Computed values

Crystal, System, Theory, Remark, Result
MoO2Br2(ads) → MoO2Br(ads) + Br(ads) on Mo(110) at an Al precoverage of 14.3 nm⁻², slab area 1.12 × 10⁻¹⁴ cm² per cell, r²SCAN+rVV10//rev-vdW-DF2, the same calculation in rev-vdW-DF2 missed its lab check on clean surfaces' barriers; an adsorbed state may be short-lived; it may split as it lands, transition-state energy relative to the adsorbed reactant 0.63 eV
reaction CH3OH* → CH3* + OH* on Rh(211) precovered with 1.7 hfac per nm², "1.78 nm² cell, hfac: hexafluoroacetylacetonate", rev-vdW-DF2, this method missed its lab check on clean surfaces' barriers; the layer has a lower arrangement that the search missed; the search may have missed a lower arrangement of the layer, transition-state energy relative to the adsorbed reactant 1.48 eV; reverse activation energy relative to the separately adsorbed products 2.07 eV
dissociation of adsorbed AlCl3F into adsorbed AlCl3 and F on the Al/Ru-terminated RuAl(110) surface, -, optB88-vdW//rev-vdW-DF2, the same calculation in rev-vdW-DF2 missed its lab check; DFT didn't follow the whole path, transition-state energy relative to the adsorbed reactant 0.80 eV
reaction Ir(MeCp)(chd)* → Ir(MeCp)* + chd* on Ir(211) precovered with 5.5 H per nm², "1.82 nm² cell, chd: 1,3-cyclohexadiene", RPBE//rev-vdW-DF2, "an adsorbate's ring lies on the surface, and has nearly left its metal", transition-state energy relative to the adsorbed reactant 0.44 eV
surface reaction CF3C(O)CC(CF)O* → CC(O)CC(CF3)O* + F* over θ-CuAl2(101) (Al/Cu termination), -, rev-vdW-DF2, this method missed its lab check, transition-state energy relative to the adsorbed reactant 0.23 eV
splitting of Co(CO)4* into Co(CO)3* and CO* on the silicon-terminated (111) face of CoSi2 already carrying 5.4 adsorbed iodine atoms per square nanometer, slab area 1.12 × 10⁻¹⁴ cm² per cell, optB88-vdW//rev-vdW-DF2, "the same calculation in rev-vdW-DF2 missed its lab check on clean surfaces' barriers; the barrier may be too high, as the path starts above the reactants' lowest state", transition-state energy relative to the adsorbed reactant 0.55 eV; TS energy vs. gas-phase reactant -0.68 eV
Pt(CH3)(CO)* → Pt(CO)* + CH3* on Pt(111), -, RPBE//rev-vdW-DF2, -, transition-state energy relative to the adsorbed reactant 0.61 eV
AlH(CH3)* → Al(CH3)* + H* on the Al-terminated D0₂₃ ZrAl3(110) surface, -, RPBE//rev-vdW-DF2, -, transition-state energy relative to the adsorbed reactant 0.24 eV
reaction cyclo[CH2CH2CH2CHCHCH]* → chd* + H* on Si-terminated hexagonal MoSi2(10-11), "chd: 1,3-cyclohexadiene", optB88-vdW//rev-vdW-DF2, the same calculation in rev-vdW-DF2 missed its lab check, transition-state energy relative to the adsorbed reactant 1.00 eV
reaction Al(CH3CH(CH2)CH3)(EtCp)* → Al(EtCp)* + CH3CH(CH2)CH3* on Al-terminated NiAl(100), -, optB88-vdW//rev-vdW-DF2, "the same calculation in rev-vdW-DF2 missed its lab check; an adsorbate's ring lies on the surface, and has nearly left its metal", transition-state energy relative to the adsorbed reactant 0.70 eV
reaction Ni(Me-amd)2* → Ni(CH3NC(CH3)NCH2)(Me-amd)* + H* on Ni/Si-terminated NiSi(010) (axes b < a < c), "Me-amd: N,N'-dimethylacetamidinate", rev-vdW-DF2, "this method missed its lab check; the surface itself rearranges; the barrier may be too low, as DFT didn't follow the whole path", transition-state energy relative to the adsorbed reactant 1.05 eV; TS energy vs. gas-phase reactant -3.92 eV
the reaction SiH3CH3* → SiH2CH3* + H* on Si-terminated C54-TiSi2(111) precovered with 4.4 CH3CH(CH3)O per nm², 1.36 nm² cell, rev-vdW-DF2, "this method missed its lab check on clean surfaces' barriers; the surface itself rearranges; the layer rearranges into a lower form than its reference; an adsorbed state may be short-lived; the layer has a lower arrangement that the search missed; the saddle has no imaginary mode on a rigid slab; counts from the reactant's rearranged layer; the top may be too high, as its layer is in a higher form than the reactant's; the search may have missed a lower arrangement of the layer; a reactant or product has no intact minimum", transition-state energy relative to the adsorbed reactant 1.24 eV
reaction Al(acac)I* → Al(acac)* + I* on Al-terminated Ni2Al3(10-11), acac: acetylacetonate, RPBE//rev-vdW-DF2, the saddle is mainly another motion than the bond's breaking, transition-state energy relative to the adsorbed reactant 0.37 eV
the reaction SiBrCl2* → SiBrCl* + Cl* on Sc/Si-terminated ScSi(010) (axes c < a < b), -, r²SCAN+rVV10//rev-vdW-DF2, "the same calculation in rev-vdW-DF2 missed its lab check; the barrier may be too low, as DFT didn't follow the whole path", transition-state energy relative to the adsorbed reactant 0.09 eV
reaction Ru(cymene)(tmm)* → Ru(cyclo[C(C(CH3)2)CHCHC(CH3)CHCH])(tmm)* + H* on Ru(0001) precovered with 1.9 tmm per nm², "1.59 nm² cell, cymene: p-cymene, tmm: trimethylenemethane", rev-vdW-DF2, "this method missed its lab check on clean surfaces' barriers; the barrier may be too high, as the path starts above the reactants' lowest state", transition-state energy relative to the adsorbed reactant 0.99 eV
*SiH(CH3)3 → *Si(CH3)3 + *H over Ni(111), -, r²SCAN+rVV10//rev-vdW-DF2, "the same calculation in rev-vdW-DF2 missed its lab check; the path may rise further; it probably has a faster way to split; only an estimate, as no saddle converged", transition-state energy relative to the adsorbed reactant 0.19 eV; TS energy vs. gas-phase reactant -0.29 eV